First-principles data

adsorbate-free Rh(111), surface Rh atom (bonded to 9 Rh, and to Cl and Si of the adsorbate; 0.1 Å above the adsorbate-free surface's top heavy atom) beside intact adsorbed SiCl2, surface coverage 1.01 nm⁻² by RPBE ΔSCF on r2SCAN+rVV10 geometries (remark: its lab check passed, but had no case like this; at best metastable, as a reacted form is lower) => Rh 3d5/2 binding energy (referenced to the Fermi level, calibrated to one measured line) 306.92 eV, XPS chemical shift of Rh 3d5/2 from the substrate component -0.30 eV